Crystal; Symmetry; Theory; C44 [GPa]; Poisson's ratio (Hill); Longitudinal sound velocity v_l (polycrystalline) [km/s]; Speed of sound (shear waves, polycrystal) [km/s]; Debye temperature from elastic constants [K]
As2CrMn; #164; SevenNet-l3i5 (machine-learned potential); 69.51; 0.286; 5.062; 2.769; 362.4